non-crystalline HfO2 with 6.7 surface OH groups per square nanometer, tetrakis(ethylmethylamido)hafnium adsorbed, 1.19 nm² cell by r2SCAN+rVV10 (remark: crowded by its periodic images; includes a rearrangement of the surface; one patch of a glass that a learned potential made) => entropy of adsorption in the harmonic approximation at 250 °C and 1 bar -296 J/(mol K)